First-principles data

Calculations on a Li dopant on a Mo site in A15 Mo₃Pt [Pm-3n] (1/24 substitution) with HSE06 yield a substitution energy of 0.59 eV.
With PET-OMat-S (machine-learned potential), we obtain for Ce substituting for Ta in LaTaO4 [Cmc21] (1 in 4) a substitution energy of 2.07 eV.